Calculated properties

compound & symmetry & case & method & remark & highest phonon wavenumber at q = 0 (without LO–TO splitting) [cm^-1] \\
\hline
TiZr2O6 & Immm & at 1.5 GPa & rigid-ion Morse (force field) & without LO-TO splitting & 867 \\
cubic perovskite WSrO$_3$ & - & at the lattice parameters of BaWO$_3$ & GGA-PBEsol & without LO-TO splitting & 613 \\
W2SeTe3 & - & sheet, +3% uniaxial strain in its plane, at right angles to a shortest lattice vector & PET-OMat-S (machine-learned potential) & without LO-TO splitting & 257 \\
KLaO2 & R-3m & +3.6% biaxial strain in the (10-10) plane & PET-OMat-S+D3(BJ) (machine-learned potential) & without LO-TO splitting & 402 \\
AgLiBaGeSe$_4$ & I-4, No. 82 & uniaxial strain ε = +3% along [001] & GGA-PBEsol & without LO-TO splitting & 325 \\
GeBi$_2$Se$_2$Te$_2$ & R-3m, No. 166 & - & SevenNet-l3i5 (machine-learned potential) & doubtful: it relaxed to a cell whose proportions differ from the given one's by over 8%; without LO-TO splitting & 163 \\
Mg4SiGe & P4/mmm & +3% uniaxial strain along [100], other dimensions held & PET-MAD-S 1.6+D3(BJ) (machine-learned potential) & without LO-TO splitting & 341 \\
ordered InP$_{0.5}$As$_{0.5}$ & P3m1, No. 156 & biaxial ε$_∥$ = +1%, (0001) plane & GGA-PBEsol & without LO-TO splitting & 315 \\
TiSc$_3$N$_4$ & Pm-3m, No. 221 & - & GGA-PBEsol & without LO-TO splitting & 570 \\
boron nitride (BN) & - & isolated sheet, +1% in-plane biaxial strain & r²SCAN & without LO-TO splitting & 1308 \\
ordered W$_{0.75}$Mo$_{0.25}$S$_2$ & P-6m2, No. 187 & - & PBE+D3(BJ) & without LO-TO splitting & 467 \\
HfZrCN & P4/mmm, No. 123 & - & GGA-PBEsol & without LO-TO splitting & 550 \\
ordered Ge$_{1.5}$Si$_{1.5}$N$_4$ & Imm2, No. 44 & - & LDA & without LO-TO splitting & 924 \\
ordered Mg$_{0.125}$Cd$_{0.375}$Zn$_{0.5}$O & P3m1, No. 156 & - & MACE-MPA-0 (machine-learned potential) & without LO-TO splitting & 528 \\
Cu$_6$SbSn & P4/mmm, No. 123 & - & SevenNet-l3i5 (machine-learned potential) & without LO-TO splitting & 184 \\
Heusler InCu$_2$La & - & - & PET-OMat-S (machine-learned potential) & without LO-TO splitting & 145 \\